We ran DFT-PBEsol on Pd8Te in I4/mmm (+2% uniaxial strain along [001]) and found that its mean atomic volume is 15 Å3/atom.